Simulation summary

crystal	symmetry	case	theory	remark	three-axis-averaged transverse orbital Δρ/ρ(0) at Bℓ = 100 T nm (ℓ the mean free path) [%]	three-axis-averaged transverse orbital Δρ/ρ(0) at Bℓ = 1000 T nm (ℓ the mean free path) [%]	three-axis-averaged longitudinal orbital magnetoresistance at Bλ = 100 T·nm [%]	three-axis-averaged longitudinal orbital magnetoresistance at Bλ = 1000 T·nm [%]
C14 Laves phase BaMg$_2$	-	cell and coordinates from the r²SCAN meta-GGA	HSE06 + Boltzmann transport with a constant mean free path	not checked against measurements	2.9	79	1.2	17
CaSn intermetallic	No. 63	structure optimized with r2SCAN, axes chosen so that b > a > c	HSE06 + Boltzmann transport with a constant mean free path	not checked against measurements	0.56	24	0.12	3.6
Sr3Tl5	Cmcm	r2SCAN structure, axes b < a < c	r2SCAN + SOC + Boltzmann transport with a constant mean free path	not checked against measurements	4.0	84	1.4	28
SrAlSi	P-6m2	r2SCAN structure	LAK + Boltzmann transport with a constant mean free path	not checked against measurements	0.47	24	0.22	12
LaNiSi2	Cmcm	r2SCAN structure, axes c < a < b	LAK + Boltzmann transport with a constant mean free path	not checked against measurements	2.1	43	0.93	17
LuPdIn intermetallic	No. 189	cell and coordinates from the r²SCAN meta-GGA	PBEsol + Boltzmann transport with a constant mean free path	not checked against measurements	2.5	51	1.0	16
LaPtIn intermetallic	No. 189	cell and coordinates from the r²SCAN meta-GGA	LAK + Boltzmann transport with a constant mean free path	not checked against measurements	2.6	67	1.5	25
Nb$_6$Zn$_7$ intermetallic	No. 166	cell and coordinates from the r²SCAN meta-GGA	PBEsol + Boltzmann transport with a constant mean free path	not checked against measurements	6.0	140	2.9	42
Zr$_4$Al$_3$ intermetallic	No. 191	cell and coordinates from the r²SCAN meta-GGA	r2SCAN + SOC + Boltzmann transport with a constant mean free path	not checked against measurements	1.9	61	0.56	13
rhenium arsenide Re$_3$As$_7$	No. 229	cell and coordinates from the r²SCAN meta-GGA	PBEsol + Boltzmann transport with a constant mean free path	not checked against measurements	4.1	93	1.8	27
YMgIn intermetallic	No. 189	cell and coordinates from the r²SCAN meta-GGA	r2SCAN + Boltzmann transport with a constant mean free path	not checked against measurements	1.8	97	0.42	10
LaNi$_2$Sn$_2$ intermetallic	No. 129	cell and coordinates from the r²SCAN meta-GGA	LAK + Boltzmann transport with a constant mean free path	not checked against measurements	2.2	51	0.91	13
palladium phosphide Pd$_7$P$_3$	No. 148	cell and coordinates from the r²SCAN meta-GGA	HSE06 + Boltzmann transport with a constant mean free path	not checked against measurements	3.3	74	2.0	33
L12 Ni$_3$Sn	No. 221	cell and coordinates from the r²SCAN meta-GGA	PBEsol + Boltzmann transport with a constant mean free path	not checked against measurements	1.4	46	0.44	6.8
LaNiBN	P4/nmm	r2SCAN structure	PBEsol + Boltzmann transport with a constant mean free path	not checked against measurements	1.7	36	0.76	15
orthorhombic platinum dibismuthide	-	structure optimized with r2SCAN, axes chosen so that c > b > a	r2SCAN + SOC + Boltzmann transport with a constant mean free path	not checked against measurements; without dispersion, so weakly bound layers or chains may lie too far apart	4.3	120	1.2	14
SrIn	Fdd2	r2SCAN structure, axes c < a < b	r2SCAN + Boltzmann transport with a constant mean free path	not checked against measurements; its Fermi surface is small, so slight doping could change this greatly	3.9	140	1.2	21
CaAu$_2$ intermetallic	No. 74	structure optimized with r2SCAN, axes chosen so that c > b > a	PBEsol + Boltzmann transport with a constant mean free path	not checked against measurements	2.5	49	1.4	22
TaBe$_3$ intermetallic	No. 166	cell and coordinates from the r²SCAN meta-GGA	r2SCAN + SOC + Boltzmann transport with a constant mean free path	not checked against measurements	1.5	51	0.92	26
SrCa2In2Ge	Cmcm	r2SCAN structure, axes a < b < c	LAK + Boltzmann transport with a constant mean free path	not checked against measurements	0.75	30	0.39	15
calcium rhodium arsenide CaRh$_6$As$_4$	No. 187	cell and coordinates from the r²SCAN meta-GGA	PBEsol + Boltzmann transport with a constant mean free path	not checked against measurements	1.4	42	0.85	17
L12 NbZn3	Pm-3m	r2SCAN structure	r2SCAN + SOC + Boltzmann transport with a constant mean free path	not checked against measurements	0.61	22	0.20	5.1
BaPtSi	P213	r2SCAN structure	PBEsol + Boltzmann transport with a constant mean free path	not checked against measurements	0.90	47	0.42	14
skutterudite nickel triphosphide	-	cell and coordinates from the r²SCAN meta-GGA	HSE06 + Boltzmann transport with a constant mean free path	not checked against measurements	3.4	76	1.3	23